With DFT-PBEsol, we obtain for Fe₂MnCo₅Al₄ (space group I4/mmm) an energy of mixing ΔE_mix (reference states: FeCo₃Al₂ and FeMn₃Al₂, both in space group P4/mmm) of 40.83 meV/atom, a Hill-averaged Poisson ratio of 0.288, a polycrystalline longitudinal elastic wave velocity v_l of 6.684 km/s, a transverse wave speed c_T in a polycrystalline solid of 3.647 km/s and a Debye temperature (elastic) of 538.6 K.